Calculated properties

## Mg3HfO5 (space group P63/mmc)
r²SCAN results
cell volume per atom: 13.5 A^3/atom

## GaMn2LuGe (space group I4mm)
r²SCAN results
maximum magnetic moment on an individual atom: 3.49 μB
spontaneous magnetization: 0.00 T
absolute spin polarisation at the Fermi level: 0.00 %
energy of the lowest non-ferromagnetic order relative to the ferromagnetic state: -109 meV per magnetic atom

## marcasite cobalt disulphide(1 2 0) slab
r²SCAN+rVV10 results
surface formation energy: 0.83 J m⁻²

## Mo3GaO6 (space group Ia-3)
r²SCAN+U results
cell volume per atom: 11.8 A^3/atom

## AlSeF7 (space group Cc)
HSE results
calculated smallest valence-to-conduction band separation at the same k-point: 7.28 eV
calculated SOC-corrected band gap: 7.24 eV

## Sr7SnB6O18 (space group R-3)
HSE results
calculated E_gap: 5.70 eV

## MnV2C (space group P6_3/mmc)
r²SCAN results
cell volume per atom: 12.0 A^3/atom

## Sr5P2O2 (space group Cmcm)
r²SCAN results
cell volume per atom: 24.9 A^3/atom

## Mn6WSc2 (space group I4_1/amd)
r²SCAN results
cell volume per atom: 15.4 A^3/atom

## Ga8Fe4Sc (space group I4/mmm)
r²SCAN results
bulk modulus K: 106 GPa

## Ga6Se (space group P21/c)
r²SCAN results
cell volume per atom: 21.3 A^3/atom

## Zr3MnN5 (space group P1)
r²SCAN results
maximum magnetic moment on an individual atom: 3.22 μB
spontaneous magnetization: 0.00 T
energy of the lowest non-ferromagnetic order relative to the ferromagnetic state: -36 meV per magnetic atom

## WMgN2 (space group R3m)
r²SCAN results
cell volume per atom: 9.8 A^3/atom

## Cu3Pd4Ti (space group Im-3m)
r²SCAN results
enthalpy of formation: -0.30 eV per atom

## LAH (space group P2/c)
HSE results
calculated smallest valence-to-conduction band separation at the same k-point: 5.04 eV

## VCuRb2O4 (space group Pnma)
r²SCAN results
mass density: 3.94 g/cm^3
ΔE vs. competing phases: 31 meV/atom
cohesive energy Ec: 4.74 eV per atom